## H2* dissociation to 2 H* on Ir(111) pre-covered with 5.8 N atoms/nm², slab cell with a surface area of 1.03 nm²
optB88-vdW//rev-vdW-DF2 results
remark: not checked against measurements; a stray imaginary mode, so a lower structure may lie near
reaction energy (each species adsorbed separately): -0.74 eV

## Mo(PF3)* dissociation to Mo* + PF3* over Si-terminated Mo5Si3(110)
optB88-vdW//rev-vdW-DF2 results
remark: this method puts whole depositions too far uphill; a ligand is bound by another atom than usual
reaction energy (each species adsorbed separately): 0.34 eV

## ZnSnO3 (amorphous), reaction Sn-O + HF → Sn-F + H-O of one molecule with one Sn-O bond, at one 2 Å bond chosen for a low-energy saddle point, where the Sn under attack has 5 O neighbours and the leaving O has 2 Sn and 1 Zn, its other bonds lying at 126° and 132° to this one
rev-vdW-DF2 on r2SCAN+rVV10 geometries results
remark: the same calculation in r2SCAN+rVV10 missed its lab check on reaction energies; a learned potential made the glass; the search is unsure in glasses with a metal; the molecule falls apart with no barrier; the attacked bond doesn't fully break
reaction energy (from the free gas and the empty glass, negative if favourable): 0.09 eV

## As2Se3 (amorphous), reaction As-As + HCl → As-Cl + H-As of one molecule with one As-As bond, at one 2.53 Å bond picked for a low product, with the attacked As bonded to 2 Se and 1 As, and the leaving As to 1 Se and 2 As at angles of 85° and 95° to the bond
r2SCAN on r2SCAN+rVV10 geometries results
remark: the same calculation in r2SCAN+rVV10 missed its lab check on reaction energies; a learned potential made the glass
reaction energy (from the free gas and the empty glass, negative if favourable): 0.19 eV

## fivefold-coordinated site on GaF3(01-12), ligand transfer F* + AlCl3 → Cl* + AlFCl2, which hands Cl to a top Ga atom (originally bonded to 5 F), 2.01 nm² slab cell
ωB97M-V//r2SCAN+rVV10 results
remark: not checked against measurements; the ligand ends on another atom
reaction energy (from the separated reactants to the separated products): -0.49 eV

## otherwise bare InN(10-10), reaction C2H5* + H* → C2H6(g) (recombinative desorption) at two bonded surface atoms (In-C2H5 and N-H), in-plane supercell area 1.61 nm²
HSE06-D3(BJ)//r2SCAN+rVV10 results
remark: not checked against measurements
reaction energy (to the separated products): 1.81 eV
reaction energy (to the adsorbed products, before desorption): 1.38 eV
desorption energy of the gaseous product: 0.43 eV

## α-cristobalite SiO2(101) with 4.9 single silanols per nm², reaction O-H* + VCp2 → O-V(C5H5)* + CpH (first ligand exchange), 1.63 nm² cell
r2SCAN+rVV10 results
remark: not checked against measurements; a second program differs on some of this step's energies
reaction energy (from the separated reactants to the separated products): 0.95 eV
reaction energy (from the separated reactants to the adsorbed products, before desorption): -0.44 eV
desorption energy of the gaseous product: 1.38 eV

## Zn2SiO4 (amorphous), reaction Zn-O + HCl → Zn-Cl + H-O of one molecule with one Zn-O bond, for a single typical 2 Å bond, target Zn 5-fold coordinated by O, leaving O 4-fold by Zn at 87°, 119° and 126° to the bond
r2SCAN+rVV10 results
remark: this method missed its lab check on reaction energies; a learned potential made the glass; other bonds change too; the search is unsure in glasses with a metal; the molecule falls apart with no barrier; includes a lasting rearrangement of the glass
reaction energy (from the free gas and the empty glass, negative if favourable): 0.31 eV